Simulation summary

Pca2_1 ZrO2 (111) slab in vacuum (10 cation layers), P ∥ c, 4 H2O(ads) per face and 1 H⁺ transferred (+ face → − face) per 46 Å² cell / r²SCAN+rVV10 (remark: not checked against measurements) / eff. coordination no., cation layer 7 from the positive-polarization side 6.8 / eff. coordination no., cation layer 8 from the positive-polarization side 6.8 / eff. coordination no., cation layer 9 from the positive-polarization side 6.7 / eff. coordination no., cation layer 10 from the positive-polarization side 6.7
Pca2_1 HfO2 (011) slab in vacuum (8 cation layers), P ∥ c, 1 × (O → 2 Cl) per face, 37 Å² cell / r²SCAN+rVV10 (remark: not checked against measurements; it may have no barrier to the lower form; only metastable) / eff. coordination no., cation layer 7 from the positive-polarization side 6.7 / eff. coordination no., cation layer 8 from the positive-polarization side 5.8
Pca2_1 Hf0.5Zr0.5O2 (101) slab in vacuum (8 cation layers), polar c axis, layer-by-layer Hf/Zr ordering, NH2⁻ and H⁺ adsorbed on the positive and negative faces respectively, each at 1 per 37 Å² / r²SCAN+rVV10 (remark: not checked against measurements) / eff. coordination no., cation layer 7 from the positive-polarization side 6.5 / eff. coordination no., cation layer 8 from the positive-polarization side 5.0